| formula | case | functional | remark | result |
|---|---|---|---|---|
| β-Si$_3$N$_4$(0001) covered with NH$_2$ (6.0 nm⁻²) and NH (6.0 nm⁻²) | band of the N-H stretch of hydrogen-bonded NH bonded to two Si (one mode per cell) at the reacting site after the step N-HfCl3* + NH3 → N-HfCl2(NH2)* + HCl (earlier: HfCl4 binds at N-H and loses Cl as HCl), 1.5 nm² cell | r²SCAN+rVV10 | the product may have lower forms | mean length of the stretching bonds 1.034 Å; Cartesian force constant between the bond's two atoms (along the bond) 32.3 eV/Å²; hydrogen-bond length from H to N 1.82 Å |
| H-terminated Si(110) (apart from the reaction site) | band of the antisymmetric Si-H stretch of SiH2 bonded to Cl and Si (one mode per cell) at the reacting site after the step SiH2Cl2(g) → SiH2Cl* + Cl* (at two bonded surface atoms (bare Si and bare Si)), 1.3 nm² cell | rev-vdW-DF2 | the product may have lower forms | mean length of the stretching bonds 1.492 Å |
| SiO$_2$ (amorphous, surface OH: 4.1 nm⁻²) | band of the C-C stretch of CH bonded to two C (mixed with the bend of CH bonded to two C; skeletal bend at Si bonded to C and three O; the 3rd highest in wavenumber of 4 such; one mode per cell) at the reacting site after the step O-H* + SiPh(OMe)3 → O-SiPh(OMe)2* + MeOH, 1.5 nm² cell | rev-vdW-DF2 | one small patch, and a learned potential made the glass; the product may have lower forms | mean length of the stretching bonds 1.406 Å |
| amorphous InGaZnO4 with 6.9 OH per nm² | band of the Ga-O stretch of OH bonded to Ga (the higher in wavenumber of 2 such; one mode per cell), 1.2 nm² cell | DFT (PBEsol) | one small patch, and a learned potential made the glass | mean length of the stretching bonds 1.785 Å |
| hydroxylated MgO(111), with 13.1 bridging OH per nm² | band of the O-H stretch of OH bonded to three Mg (6 modes per cell) at the reacting site before the step O-H* + HfCl4 → O-HfCl3* + HCl, 0.9 nm² cell | r²SCAN+rVV10 | - | mean length of the stretching bonds 0.954 Å; Cartesian force constant between the bond's two atoms (along the bond) 52.6 eV/Å² |
| clean Si0.5Ge0.5(001)-2×1 | band of the antisymmetric Si-H stretch of SiH3 bonded to Si (one mode per cell) at the reacting site after the step SiH4(g) → SiH3* + H* (at the two atoms of one dimer (bare Si and bare Si)), 2.5 nm² cell | r²SCAN+rVV10 | the product may have lower forms | mean length of the stretching bonds 1.485 Å; Cartesian force constant between the bond's two atoms (along the bond) 16.7 eV/Å² |
| hydroxylated α-Al2O3(0001), with 15.3 bridging OH per nm² | band of the O-H stretch of OH bonded to two Al (the higher in wavenumber of 2 such; 2 modes per cell) at the reacting site before the step O-H* + MoOCl4 → O-MoOCl3* + HCl, 1.4 nm² cell | r²SCAN+rVV10 | - | mean length of the stretching bonds 0.957 Å; Cartesian force constant between the bond's two atoms (along the bond) 51.1 eV/Å² |
| hydroxylated m-HfO$_2$(-111) (2.3 terminal OH and 2.3 μ-OH per nm²) | band of the O-H stretch of hydrogen-bonded OH bonded to two Hf (the higher in wavenumber of 2 such; one mode per cell) at the reacting site after the step O-H* + WF6 → O-WF5* + HF, 1.3 nm² cell | rev-vdW-DF2 | the product may have lower forms | mean length of the stretching bonds 0.985 Å |
| otherwise clean GaN(10-10) | band of the N-H stretch of NH bonded to three Ga (one mode per cell) at the reacting site before the step H* + H* → H2(g) (at two bonded surface atoms (Ga-H and N-H)), 1.3 nm² cell | DFT (PBEsol) | - | mean length of the stretching bonds 1.030 Å |
| pristine Ru(0001) | band of the antisymmetric C-H stretch of CH2 bonded to C and S (mixed with the antisymmetric C-H stretch of CH3 bonded to C; one mode per cell) at the reacting site after the step EtSH → SEt* + H* (EtSH dissociates at a bond to H), 1.0 nm² cell | r²SCAN+rVV10 | the product may have lower forms | mean length of the stretching bonds 1.093 Å; Cartesian force constant between the bond's two atoms (along the bond) 30.4 eV/Å²; share of the named motion in the band 66 % |
| Ge(100)-(2×1), with one H on each dimer atom | band of the antisymmetric C-H stretch of CH3 bonded to Si (6 modes per cell) at the reacting site after the step Ge-H* + SiMe3(NMe2) → Ge-SiMe3* + HNMe2, 1.3 nm² cell | rev-vdW-DF2 | the product may have lower forms | mean length of the stretching bonds 1.102 Å |
| GaAs(110) fully covered with Ga–OH and As–H groups (one adsorbate per top-layer Ga or As) | band of the O-H stretch of OH bonded to Ga (6 modes per cell), 1.4 nm² cell | rev-vdW-DF2 | - | mean length of the stretching bonds 0.974 Å |